Computed values

We ran DFT (r2SCAN) on the (001) surface of Rb2Gd4Cu4S9 [C2/m] (ending in S over Gd, from the bulk band edges) and found that its ionization energy is 4.22 eV. When AgInSeS (101) [I2₁2₁2₁] (Se-terminated, with In beneath, from the bulk band edges) is calculated with hybrid DFT (HSE06), the ionization energy is 6.16 eV. When C₂₄H₂₀BNa (100) [I4̄2m] (terminated by 2 H, with 2 H, 2 C, 2 H, 2 C, 2 C and 2 C beneath, from the bulk band edges) is calculated with hybrid DFT (HSE06), the ionization energy is 5.88 eV. When MgMn₂O₄ (111̄) [Cm] (terminated by a half layer of Mg, with Mn₂O₄ beneath, from the bulk band edges) is calculated with r2SCAN+U, the ionization energy is 4.69 eV. We ran hybrid DFT (HSE06) on NaP₁₅ (001) [P1̄] (P-terminated, with 2 P, 2 P, P and P beneath, from the bulk band edges) and found that its ionization energy is 5.85 eV. When Ag₂SiS₃ (010) [Cc] (S-terminated, with SiS beneath, from the bulk band edges) is calculated with DFT (r2SCAN), the ionization energy is 5.76 eV. When the (001) surface of Ge7Si25 [P1] (ending in Ge2Si2 over GeSi3, Ge2Si2 and 4 Si, from the bulk band edges) is calculated with DFT (r2SCAN), the ionization energy is 4.88 eV. We ran hybrid DFT (HSE06) on LaGeS₃ (001) [P2₁/c] (S-terminated, with GeS beneath, from the bulk band edges) and found that its ionization energy is 6.36 eV. When Na₃Ca₃InP₄ (112̄0) [P6₃mc] (terminated by Na (out of NaCa), with P, Ca (out of NaCa) and NaCaInP₂ beneath, from the bulk band edges) is calculated with DFT (r2SCAN), the ionization energy is 2.65 eV. When WMoSe₄ (0001) [P3̄m1] (Se-terminated, with Mo, Se, Se and W beneath, from the bulk band edges) is calculated with r2SCAN+rVV10, the ionization energy is 5.11 eV. When In₇GaO₁₂ (110) [C2/c] (InO₂-terminated, with In₂O₂ beneath, from the bulk band edges) is calculated with DFT (r2SCAN), the ionization energy is 6.29 eV. When the (010) surface of GaAl4Sb5 [Imm2] (ending in AlSb over AlSb, AlSb and AlSb, from the bulk band edges) is calculated with r2SCAN+rVV10, the ionization energy is 4.96 eV. When Ca₂PtRhO₆ (001) [C2/m] (O-terminated, with Pt beneath, from the bulk band edges) is calculated with DFT (r2SCAN), the ionization energy is 6.06 eV. When the (100) surface of Na2S2O7 [P-1] (ending in O over NaO, from the bulk band edges) is calculated with DFT (r2SCAN), the ionization energy is 7.52 eV. When Ag₂ZnIn₂S₅ (010) [Cm] (Ag₂ZnIn₂S₅-terminated, with Ag₂ZnIn₂S₅ beneath, from the bulk band edges) is calculated with hybrid DFT (HSE06), the ionization energy is 6.01 eV. When K₄CdCl₆ (112̄0) [R3̄c] (terminated by 2 K, with 2 Cl beneath, from the bulk band edges) is calculated with hybrid DFT (HSE06), the ionization energy is 6.84 eV.